isolated GaN(10-10) slab of 6 cation planes built from the P6_3mc wurtzite phase, 2×1 slab, coverage of 1 NH3 per 33 Å² on each face | r2SCAN+rVV10 (remark: not checked against measurements) | mean cation–N bond length for 3-coordinate N at the surface 1.87 angstrom | average Bader charge on surface N atoms bonded to 3 cations -1.56 e | mean cation–N bond length for 4-coordinate N at the surface 1.95 angstrom | average Bader charge on surface N atoms bonded to 4 cations -1.60 e | avg. M–NH bond length (surface NH, bound to 3 cations) 1.94 angstrom | average Bader charge on surface NH groups coordinated to 3 metal atoms -1.07 e